{"formula": "gas-phase dissociation Cu(nacnac)(NCMe)⁺ (rearranged) → Cu(NCMe) + nacnac⁺ (rearranged)", "case": "NCMe: acetonitrile, nacnac: N,N'-dimethyl-2,4-pentanediiminato", "xc": "ωB97M-V//ωB97X-D3(BJ)", "remark": "not checked against measurements", "dissociation energy at 0 K [eV]": 2.45}
{"formula": "the gas-phase dissociation Ru(CO)(tBu-dad)⁻ → Ru(CO) + tBu-dad⁻", "case": "tBu-dad: 1,4-di-tert-butyl-1,4-diazabutadiene", "xc": "ωB97M-V//ωB97X-D3(BJ)", "remark": "not checked against measurements", "dissociation energy at 0 K [eV]": 3.23}
{"formula": "the gas-phase dissociation BMe2(CH2SiMe3)⁺ → BMe(CH2SiMe3) + CH3⁺", "xc": "ωB97M-V//ωB97X-D3(BJ)", "remark": "not checked against measurements", "dissociation energy at 0 K [eV]": 5.25}
{"formula": "Cl⁺ elimination from SeCl(NiPr2)⁺ in vacuum to yield Se(NiPr2)", "xc": "ωB97M-V//ωB97X-D3(BJ)", "remark": "not checked against measurements; the ion is at best metastable", "dissociation energy at 0 K [eV]": 7.67}
{"formula": "gas-phase dissociation Se(tBu)2⁻ (in loosely held pieces) → Se(tBu)⁻ + tBu", "xc": "ωB97M-V//ωB97X-D3(BJ)", "remark": "not checked against measurements; the ion is at best metastable", "dissociation energy at 0 K [eV]": 0.27}
{"formula": "gas-phase dissociation BCpMe2⁺ → BCpMe + CH3⁺", "xc": "ωB97M-V//ωB97X-D3(BJ)", "remark": "not checked against measurements", "dissociation energy at 0 K [eV]": 5.83}
{"formula": "the gas-phase dissociation AsCl2(hmds)⁻ → AsCl(hmds)⁻ + Cl", "case": "hmds: bis(trimethylsilyl)amido", "xc": "ωB97M-V//ωB97X-D3(BJ)", "remark": "not checked against measurements", "dissociation energy at 0 K [eV]": 3.28}
{"formula": "gas-phase dissociation Hf(NMe2)3(O2CH)⁻ → Hf(NMe2)2(O2CH)⁻ + NMe2", "xc": "ωB97M-V//ωB97X-D3(BJ)", "remark": "not checked against measurements; the ion is at best metastable", "dissociation energy at 0 K [eV]": 3.69}
{"formula": "gas-phase dissociation Zr(NMe2)(OH)⁺ → Zr(OH) + NMe2⁺ (rearranged)", "xc": "ωB97M-V//ωB97X-D3(BJ)", "remark": "not checked against measurements", "dissociation energy at 0 K [eV]": 3.77}
{"formula": "gas-phase dissociation Cr(CO)5(NCMe)⁺ → Cr(CO)5⁺ + MeCN", "case": "NCMe: acetonitrile", "xc": "ωB97M-V//ωB97X-D3(BJ)", "remark": "not checked against measurements; far from the other functionals; the double hybrid and the other functionals disagree; a ground state's spin is unsure", "dissociation energy at 0 K [eV]": 2.06}
{"formula": "gas-phase dissociation PCl2(SMe)⁺ → PCl2 + SMe⁺ (rearranged)", "xc": "ωB97M-V//ωB97X-D3(BJ)", "remark": "not checked against measurements", "dissociation energy at 0 K [eV]": 1.56}
{"formula": "breakup of the free negative ion MoCl5(NiPr2)⁻ into MoCl4(NiPr2) and Cl⁻ fragments", "xc": "ωB97M-V//ωB97X-D3(BJ)", "remark": "not checked against measurements", "dissociation energy at 0 K [eV]": 1.65}
{"formula": "the gas-phase dissociation LaH(tBu)2⁻ (rearranged) → LaH(tBu) + tBu⁻", "xc": "ωB97M-V//ωB97X-D3(BJ)", "remark": "not checked against measurements", "dissociation energy at 0 K [eV]": 3.08}
{"formula": "gas-phase dissociation MnCp(CO)(NCMe)⁺ → MnCp(NCMe)⁺ (rearranged) + CO", "case": "NCMe: acetonitrile", "xc": "ωB97M-V//ωB97X-D3(BJ)", "remark": "not checked against measurements; a ground state's spin is unsure", "dissociation energy at 0 K [eV]": 0.31}
{"formula": "gas-phase dissociation MnCp(CO)(CNMe)⁻ → Mn(CO)(CNMe)⁻ + Cp", "case": "CNMe: methyl isocyanide", "xc": "ωB97M-V//ωB97X-D3(BJ)", "remark": "not checked against measurements; spin-contaminated; a ground state's spin is unsure", "dissociation energy at 0 K [eV]": 3.72}
{"formula": "the gas-phase dissociation LaCl3(CO)⁺ → LaCl3⁺ + CO", "xc": "ωB97M-V//ωB97X-D3(BJ)", "remark": "not checked against measurements", "dissociation energy at 0 K [eV]": 0.58}